Calculated properties

Q: What does PBEsol ΔSCF on r²SCAN+rVV10 geometries give for a C atom (in C4H10AlO; bonded to 3 H and C; one of 2 alike) of the adsorbed product of the step AlMe2(OiPr) → AlMe(OiPr)* + Me* on bare TiN (100) substrate (coverage 0.86 per nm²) (remark: its lab check passed, but had no case like this; the program warned about the relaxation's electronic state; the product may have lower forms; the hole is probably overscreened in this small cell; a charge-transfer final state, so the main line may lie higher)?
A: The C 1s core-level binding energy relative to EF (calibrated against one experimental peak) is 286.21 eV.

Q: What does PBEsol ΔSCF on r²SCAN+rVV10 geometries give for a C atom (bonded to H and 2 O, and to N of the surface) of intact adsorbed HCOOH on bare β-Si3N4(0001) (coverage 0.67 per nm²) (remark: its lab check passed, but had no case like this; the surface is metastable, as it has a lower form; at best metastable, as a reacted form is lower)?
A: The C 1s binding energy (referenced to the vacuum level of the adsorbate-free surface, calibrated to one measured line) is 294.47 eV.

Task: estimate the HSE06 ΔSCF on r²SCAN+rVV10 geometries result for a C atom (bonded to 3 H and O) of intact adsorbed SiMe3(OMe) on bare m-ZrO₂(1̄11) surface (coverage 0.75 per nm²) (remark: its lab check passed, but had no case like this; at best metastable, as a reacted form is lower).
Answer: C 1s binding energy (referenced to the vacuum level of the adsorbate-free surface, calibrated to one measured line) 291.96 eV

Q: What does PBEsol ΔSCF on r²SCAN+rVV10 geometries give for a C atom (in CH2; bonded to 2 H, and to 2 Si of the surface) of reacted CH2 (inserted into a surface Si-Si bond) on Si(100)-(2×1), with one Cl on each dimer atom (coverage 0.85 per nm²) (remark: other products may be lower)?
A: The C 1s binding energy (referenced to the vacuum level of the adsorbate-free surface, calibrated to one measured line) is 289.12 eV.

Q: What does HSE06 ΔSCF on r²SCAN+rVV10 geometries give for a C atom (in C2H5OZn; bonded to 2 H, O and C) of the adsorbed product of the step O-ZnEt* + H2O2 → O-Zn(OEt)* + H2O (earlier: ZnEt2 binds at O-H and loses Et as C2H6) on hydroxylated wurtzite ZnO(0001) (5.6 bridging OH/nm²) (coverage 0.92 per nm²) (remark: its lab check passed, but had no case like this; the slab has an unscreened polarization field; the slab's own field lowers the top's lines by roughly 0.2 eV against the substrate's; the product may have lower forms)?
A: The C 1s binding energy (referenced to the vacuum level of the adsorbate-free surface, calibrated to one measured line) is 289.37 eV.

Q: What does PBEsol ΔSCF on r²SCAN+rVV10 geometries give for a C atom (in C4H11N2Sb; bonded to 3 H and N; C-N 1.47 Å; one of 2 alike) of the adsorbed product of the step O-Sb(NMe2)2* + H → O-Sb(NMe2)(NMeCH2)* + H2 (earlier: Sb(NMe2)3 binds at O-H and loses NMe2 as HNMe2) on SiO₂(101) (α-cristobalite, single SiOH: 4.9 nm⁻²) (coverage 0.61 per nm²) (remark: its lab check passed, but had no case like this; the product may have lower forms; less sure, as electrons probably drifted into a level that the hole pulls down)?
A: The C 1s binding energy (referenced to the vacuum level of the adsorbate-free surface, calibrated to one measured line) is 291.30 eV.

Q: What does r²SCAN ΔSCF on r²SCAN+rVV10 geometries give for a C atom (bonded to H and 2 C) of intact adsorbed CpH on bare (010) surface of NiSi (space group Pnma, b < a and b < c) (coverage 0.89 per nm²) (remark: its lab check passed, but had no case like this; the thin slab distorts; the surface is metastable, as it has a lower form)?
A: The C 1s core-level binding energy relative to EF (calibrated against one experimental peak) is 284.01 eV.

Q: What does PBEsol ΔSCF on r²SCAN+rVV10 geometries give for a C atom (in a molecule with no bond to the surface; bonded to H, 2 C and Ru; C-C 1.43 to 1.51 Å, C-Ru 2.24 Å; one of 2 alike) of intact adsorbed tricarbonyl(1,3-cyclohexadiene)ruthenium on amorphous Al₂O₃ surface with OH at an areal density of 7.2 nm⁻² (coverage 0.90 per nm²) (remark: its lab check passed, but had no case like this; one small patch, and a learned potential made the glass; the surface is metastable, as it has a lower form)?
A: The C 1s binding energy (referenced to the vacuum level of the adsorbate-free surface, calibrated to one measured line) is 289.98 eV.